1. Cd2Mg2S3Te (space group R3m): PET-OMAD-S+D3(BJ) (machine-learned potential) (remark: without LO-TO splitting) highest optical phonon frequency at Γ 364 cm⁻¹